Computed values

| compound | case | theory | remark | result |
|---|---|---|---|---|
| surface step Si₂H₆* + F* → SiH₃SiH₂* + HF* on the Si/Ti-terminated (0001) face of Ti₅Si₃ | - | harmonic transition-state theory on RPBE//rev-vdW-DF2 | the program warned about an electronic state; a much lower path may exist | log10 of the forward rate constant in s⁻¹ (200 °C, per site at unit coverages) -14.2; log10 of the forward rate constant in s⁻¹ (300 °C, per site at unit coverages) -9.3; log10 of the forward rate constant in s⁻¹ (400 °C, per site at unit coverages) -5.8; log10 of the backward rate constant in s⁻¹ (300 °C, per site at unit coverages) 7.7 |
| reaction Co(acac)3* + H* → Co(acac)2* + Hacac* on Co/Si-terminated CoSi(100) precovered with 10.2 H per nm² | 1.56 nm² cell, Hacac: acetylacetone (enol), acac: acetylacetonate | harmonic transition-state theory on rev-vdW-DF2 | this method missed its lab check on clean surfaces' barriers; the barrier may be too low, as DFT didn't follow the whole path; DFT didn't follow the whole path; may be too fast, as any rise to the separated fragments isn't counted | log10 of the forward rate constant in s⁻¹ (200 °C, per site at unit coverages) 2.1; log10 of the forward rate constant in s⁻¹ (300 °C, per site at unit coverages) 3.5; log10 of the forward rate constant in s⁻¹ (400 °C, per site at unit coverages) 4.6 |